Calculated properties

LDA predicts that perovskite-type SrSnO3 ((110) film at 0% biaxial strain, space group P-1, pseudocubic axes a ≤ b) (remark: the same calculation in r2SCAN+rVV10 missed its lab check; functionals give different space groups; r2SCAN+rVV10 missed a lab check of how strain shifts anatase's soft mode) has a soft-mode dielectric strength normalised to the sum over all polar phonons (E ∥ b) of 0.19 and a fraction of the c-axis ionic permittivity due to the soft mode of 0.20.